Calculated properties

F4 O4 Sr3 W1 [P-43m] by DFT-r2SCAN => calculated density 5.14 g/cm3, energy relative to the most stable decomposition products 32 meV per atom, crystal binding energy relative to isolated atoms 5.89 eV/atom
perovskite SrPdH3 by DFT-r2SCAN => calculated density 5.86 g/cm3, DOS at EF 0.13 per eV per atom
Cd1 In1 La6 [Fm-3m] by DFT-r2SCAN => calculated density 6.75 g/cm3, energy relative to the most stable decomposition products 21 meV per atom, crystal binding energy relative to isolated atoms 3.65 eV/atom, DOS at EF 1.25 per eV per atom
C2 N2 Nb1 Zr3 [R-3m] by DFT-r2SCAN => calculated density 7.18 g/cm3, energy relative to the most stable decomposition products 6 meV per atom, crystal binding energy relative to isolated atoms 7.45 eV/atom, DOS at EF 0.30 per eV per atom
H1 Li7 N2 [R-3m] by DFT-r2SCAN => calculated density 1.21 g/cm3, energy relative to the most stable decomposition products 35 meV per atom
Ga1 Ge3 Ir4 [Pm] by DFT-r2SCAN => calculated density 13.96 g/cm3, energy relative to the most stable decomposition products 37 meV per atom, crystal binding energy relative to isolated atoms 5.70 eV/atom, DOS at EF 0.48 per eV per atom
C1 Hf2 S2 Ti1 [R-3m] by DFT-r2SCAN => calculated density 8.94 g/cm3, energy relative to the most stable decomposition products 27 meV per atom, crystal binding energy relative to isolated atoms 6.67 eV/atom, DOS at EF 0.27 per eV per atom
TlNbS2 [P63/mmc] by DFT-r2SCAN => calculated density 6.69 g/cm3, energy relative to the most stable decomposition products 35 meV per atom, crystal binding energy relative to isolated atoms 4.63 eV/atom, DOS at EF 0.48 per eV per atom
Cu1 Ge1 Mg1 [F-43m] by DFT-r2SCAN => calculated density 5.25 g/cm3, energy relative to the most stable decomposition products 56 meV per atom, crystal binding energy relative to isolated atoms 3.30 eV/atom, DOS at EF 0.34 per eV per atom
As1 Hg1 I2 Sc1 [R3m] by r²SCAN+rVV10 => calculated density 6.25 g/cm3, crystal binding energy relative to isolated atoms 2.93 eV/atom
SrRh2As2 [I4/mmm] by DFT-r2SCAN => calculated density 7.39 g/cm3, energy relative to the most stable decomposition products -25 meV per atom, crystal binding energy relative to isolated atoms 4.57 eV/atom, DOS at EF 0.63 per eV per atom
Cl2 Lu2 Sb1 [P-3m1] by r²SCAN+rVV10 => calculated density 6.90 g/cm3, energy relative to the most stable decomposition products 127 meV per atom, crystal binding energy relative to isolated atoms 4.69 eV/atom, DOS at EF 0.28 per eV per atom